DFT results

Q: What does DFT-r2SCAN give for HfTaVC3 (P3m1, no. 156)?
A: The density of states within about 0.2 eV of the Fermi level is 0.254 states/eV per atom.

Q: What does rev-vdW-DF2 give for AlBAs2 (C2/m)?
A: The density of states within about 0.2 eV of the Fermi level is 0.253 states/eV per atom.

Q: What does BLYP give for NiCoPtSi6 (I4mm, no. 107)?
A: The density of states within about 0.2 eV of the Fermi level is 0.226 states/eV per atom.

Q: What does DFT-PBE give for PtAlMo6 (Pm-3, no. 200)?
A: The density of states within about 0.2 eV of the Fermi level is 0.600 states/eV per atom.

Q: What does DFT-PBEsol give for Al3Cu2Ru (Fmm2, no. 42)?
A: The density of states within about 0.2 eV of the Fermi level is 0.440 states/eV per atom.

Task: estimate the DFT-r2SCAN result for Ni6CoMn (C2/m, no. 12).
Answer: density of states within about 0.2 eV of the Fermi level 0.869 states/eV per atom, spin polarisation near the Fermi level -66.55 % and largest spin moment on one atom 3.649 μB

Task: estimate the DFT-r2SCAN result for AlMn3 (I4/mmm, no. 139).
Answer: density of states within about 0.2 eV of the Fermi level 0.563 states/eV per atom, mean Fermi velocity 2.929 10⁵ m/s, spin polarisation near the Fermi level -71.27 % and largest spin moment on one atom 3.661 μB

Q: What does MS2 give for MnVP2Br2 (Pm)?
A: The density of states within about 0.2 eV of the Fermi level is 0.392 states/eV per atom, the spin polarisation near the Fermi level is -49.03 % and the largest spin moment on one atom is 2.007 μB.